{"compound": "baddeleyite-type hafnia", "system": "substitutional La impurity at the Hf site, total magnetic moment 3 μB for q = +2 and 2 μB for q = +1", "method": "DFT-HSE06", "remark": "the same atoms are lower as another defect; such energies were too low in their lab check", "vertical emission energy for recombination of a conduction band electron with the defect in charge state +2 [eV]": 4.23}
{"compound": "β-Si3N4", "space_group": "P63/m", "system": "Cr on Si's site, net spin 2 μB at charge 0 and 3 μB at charge -1", "method": "DD-r2SCAN", "remark": "such values missed their lab check", "vertical emission energy for recombination of a conduction band electron with the defect in charge state 0 [eV]": 3.16, "E_opt (vertical), electron photoionization to the conduction band from charge -1 [eV]": 5.05, "Eem^vert (h⁺ capture, initial q = -1) [eV]": 1.90, "E_opt (vertical), hole photoionization to the valence band from charge 0 [eV]": 3.79}